Simulation summary

According to DD-RSH-CAM, a barium dopant on an indium site in monoclinic ordered In0.125Al0.875N (Cm, monoclinic) (alloy with an ordered atomic arrangement) has a Ba–N nearest-neighbour bond length for charge -1 of 2.37 angstrom and a Ba dopant offset from the lattice site at q = -1 of 0.17 angstrom.
According to r2SCAN on HSE06 geometries, a complex of a sulfur dopant on a nitrogen site and a titanium dopant on an aluminum site in wurtzite AlN (charge +1, spin 1/2, about Cs symmetry, nucleus: Ti with 4 N at 1.91 to 2.38 Å and 1 S at 2.36 Å, part of the defect and with the most spin) (remark: transition-metal guests' couplings missed their lab check; much of the isotropic part may be the PAW potential's error; the orbital term is left out, and may be large; in a test radical the isotropic part was over 25% off the all-electron value) has a ⁴⁷Ti isotropic hyperfine coupling constant of 24.2 MHz.